Simulation summary

GeCo [Pm-3m], spin-unpolarized | LDA (remark: doubtful) | density of states within about 0.4 eV of the Fermi level: 1.054 states/eV per atom
Mo4GaS8 [F-43m] | PBEsol (remark: doubtful) | density of states within about 0.4 eV of the Fermi level: 0.369 states/eV per atom | spin polarisation near the Fermi level: -14.40 %